First-principles data

Formula  System  Theory  Remark  TS energy shift, covered minus clean surface, gas-referenced [eV]
the reaction Ru(CH2CHCH2)2(cod)* → Ru(CH2CHCH2)(CH2CHCH)(cod)* + H* on Ru(0001) precovered with 7.5 NH per nm²  1.59 nm² cell, cod: 1,5-cyclooctadiene  r2SCAN+rVV10//rev-vdW-DF2  the same calculation in rev-vdW-DF2 missed its lab check on clean surfaces' barriers; the layer has a lower arrangement that the search missed; it binds differently on the clean surface  0.62
reaction Ir(EtCp)(CO)2* → Ir(cyclo[C(CHCH3)CHCHCHCH])(CO)2* + H* on Ir(111) precovered with 5.6 CO per nm²  simulation cell of 1.61 nm² in the surface plane  RPBE//rev-vdW-DF2  it binds differently on the clean surface  2.23
reaction Rh(MeCp)(chd)* → Rh(cyclo[CH2CHCHCHCHCH])(MeCp)* + H* on Rh(211) precovered with 7.9 NH per nm²  1.78 nm² cell, chd: 1,3-cyclohexadiene  r2SCAN+rVV10//rev-vdW-DF2  the same calculation in rev-vdW-DF2 missed its lab check on clean surfaces' barriers; the barrier may be too low, as DFT didn't follow the whole path; the slab's lower magnetic state isn't used; it binds differently on the clean surface; the clean surface's value is doubtful  4.00
the reaction MoO2(acac)2* → MoO(acac)2* + O* on Mo(321) precovered with 5.4 Al per nm²  1.67 nm² cell, acac: acetylacetonate  RPBE//rev-vdW-DF2  the clean surface was searched harder than the layer  1.02